Formula  Symmetry  Functional  Result
V₃Mg₂O₈  C2/m  r²SCAN+U  splitting between the top valence band and the next same-spin band 0.11 eV
CeTeI  Pmmn  r²SCAN+rVV10  splitting between the top valence band and the next same-spin band 0.00 eV
FrAuPuSe3  Cmcm  r²SCAN+rVV10  splitting between the top valence band and the next same-spin band 0.13 eV
CuC₂O₄·3H₂O  Pcca  r²SCAN+rVV10  splitting between the top valence band and the next same-spin band 0.00 eV
Ba2Nd2Fe4O11  Cmmm  r²SCAN+U  splitting between the top valence band and the next same-spin band 0.00 eV
C₁₈H₁₂N₂NiO₄  C2/m  r²SCAN+rVV10  splitting between the top valence band and the next same-spin band 0.00 eV
NpKRb₂Se₄  P2/m  r²SCAN+rVV10  splitting between the top valence band and the next same-spin band 0.02 eV
V₄CaO₁₀  Pmm2  r²SCAN+U  splitting between the top valence band and the next same-spin band 0.20 eV
inverse trirutile WCr₂O₆  P4₂/mnm  r²SCAN+U  splitting between the top valence band and the next same-spin band 0.00 eV
elpasolite ULiCs₂Cl₆  -  r²SCAN+U  splitting between the top valence band and the next same-spin band 0.00 eV
GdNaTe₂  R3̄m  r²SCAN+rVV10  splitting between the top valence band and the next same-spin band 0.00 eV
Nb₂PuK₃O₉  P3̄m1  r2SCAN  splitting between the top valence band and the next same-spin band 0.02 eV
NpCe₂Na₃Te₆  C2/m  r²SCAN+rVV10  splitting between the top valence band and the next same-spin band 0.00 eV; energy distance to the opposite-spin VBM 0.88 eV
CuSrF₆  P1̄  r2SCAN  splitting between the top valence band and the next same-spin band 0.36 eV
NpMgRb₂S₄  P2/m  r²SCAN+rVV10  splitting between the top valence band and the next same-spin band 0.04 eV
GdSBr  P2₁/c  r²SCAN+rVV10  splitting between the top valence band and the next same-spin band 0.00 eV
Cs2PtF5  P4/mmm  r2SCAN  splitting between the top valence band and the next same-spin band 1.05 eV
Fe₂BaO₄  Cmc2₁  r²SCAN+U  splitting between the top valence band and the next same-spin band 0.00 eV
C12H13CuNO3  P-1  r²SCAN+rVV10  splitting between the top valence band and the next same-spin band 0.01 eV
Sn₂UTl₃Se₆  C2/m  r²SCAN+rVV10  splitting between the top valence band and the next same-spin band 0.00 eV
Fe₂AgCsI₈  P3̄  r²SCAN+U+rVV10  splitting between the top valence band and the next same-spin band 0.02 eV
MnCuP₂O₇  C2  r²SCAN+U  splitting between the top valence band and the next same-spin band 0.47 eV
UCaCsBr₆  P3̄1c  r²SCAN+U  splitting between the top valence band and the next same-spin band 0.00 eV; energy distance to the opposite-spin VBM 2.59 eV
RuPbAg₂Cl₈  P1̄  r²SCAN+rVV10  splitting between the top valence band and the next same-spin band 0.05 eV